Calculated properties

| compound | system | theory | remark | shortest C–H bond [Å] | d$_{max}$(C–H) [Å] | r(C-N) [Å] | height h above the top non-H atom of the adsorbate-free slab [Å] |
|---|---|---|---|---|---|---|---|
| OH-terminated α-cristobalite SiO$_{2}$(101) bearing 4.9 single Si–OH groups per square nanometer | C atom (in C7H20HfN3; bonded to 3 H and N; one of 3 alike) of the adsorbed product of the step O-Hf(NEtMe)3* + MeNH2 → O-Hf(NHMe)(NEtMe)2* + HNEtMe (earlier: Hf(NEtMe)4 binds at O-H and loses NEtMe as HNEtMe), adsorption density 0.61 nm⁻² | r²SCAN+rVV10 | the product may have lower forms | 1.09 | 1.10 | 1.47 | 1.3 |